hybrid DFT (HSE06) run on orthorhombic yttrium orthoaluminate, (110) surface plane, O-terminated, with a half layer of O and Y beneath, from the bulk band edges finished: ionization potential = 7.72 eV